Computed values

Q: What does vdW-DF3-opt2 give for MgAl2Te4 [R-3m]?
A: The net magnetic moment is 0.00 μB/atom.

Task: estimate the rev-vdW-DF2 result for CsRbO [R-3m].
Answer: net magnetic moment 0.00 μB/atom

Task: estimate the r²SCAN result for Na3PO4 [P-421c].
Answer: net magnetic moment 0.00 μB/atom

Task: estimate the r2SCAN+rVV10 result for LaIr3Si2 [P6/mmm].
Answer: net magnetic moment 0.00 μB/atom

Q: What does r2SCAN+rVV10 give for Y3Rh2 [R-3]?
A: The net magnetic moment is 0.00 μB/atom.

Q: What does r2SCAN+rVV10 give for RaNi2Si2 [Cmcm]?
A: The net magnetic moment is 0.00 μB/atom.

Q: What does r²SCAN give for La3Fe2H13 [R-3m]?
A: The net magnetic moment is 0.00 μB/atom.

Task: estimate the r2SCAN+rVV10 result for ZrVSe [I4/mmm].
Answer: net magnetic moment 0.00 μB/atom

Q: What does r²SCAN give for MgAlCH [P3m1]?
A: The net magnetic moment is 0.00 μB/atom.

Q: What does r²SCAN give for BaLuPt2 [P21/m]?
A: The net magnetic moment is 0.00 μB/atom.

Q: What does PBEsol give for SrThSc2Si2 [P4/nmm]?
A: The net magnetic moment is 0.00 μB/atom.

Q: What does r2SCAN+rVV10 give for lead hydroxychloride [C2/m]?
A: The net magnetic moment is 0.00 μB/atom.

Task: estimate the r²SCAN result for NbAsSe2 [R-3m] (remark: the magnetic order is undecided).
Answer: net magnetic moment 0.22 μB/atom

Q: What does r2SCAN+D4 give for GeSe [P-3m1]?
A: The net magnetic moment is 0.00 μB/atom.

Q: What does r2SCAN+rVV10 give for Sr3Sn4Se7 [P21/c]?
A: The net magnetic moment is 0.00 μB/atom.

Q: What does r2SCAN+rVV10 give for NaCdPO4 [Fdd2]?
A: The net magnetic moment is 0.00 μB/atom.

Task: estimate the r2SCAN+rVV10 result for K3TeCl [Pnma].
Answer: net magnetic moment 0.00 μB/atom

Task: estimate the r2SCAN+rVV10 result for Sr2AsI [R-3m].
Answer: net magnetic moment 0.00 μB/atom

Q: What does PBE give for rocksalt lanthanum arsenide [Fm-3m]?
A: The net magnetic moment is 0.00 μB/atom.

Q: What does r²SCAN give for Ni3OsP2 [P-4m2]?
A: The net magnetic moment is 0.00 μB/atom.

Q: What does r²SCAN give for sodium molybdate [C2/m]?
A: The net magnetic moment is 0.00 μB/atom.

Q: What does r2SCAN+rVV10 give for PbBiVO5 [C2/m]?
A: The net magnetic moment is 0.00 μB/atom.

Task: estimate the r2SCAN+rVV10 result for cesium antimony iodide [P-3m1].
Answer: net magnetic moment 0.00 μB/atom

Q: What does r²SCAN give for RbTaO3 [Pm-3m]?
A: The net magnetic moment is 0.00 μB/atom.